First-principles data

Compound; Symmetry; Method; Result
NiCu4Zn3; C2/m; r2SCAN; states at the Fermi level 0.31 per eV per atom
BiF3IRb; C2/m, No. 12; r2SCAN shifted to the HSE06 gap; "onset of direct absorption at 1 per μm 4.10 eV; calculated onset above band gap 0.10 eV; onset of direct absorption at 10 per μm 4.31 eV; direct absorption at 589 nm 0.00 per μm; efficiency of an ideal solar cell 0.5 μm thick by direct absorption 0.0 %"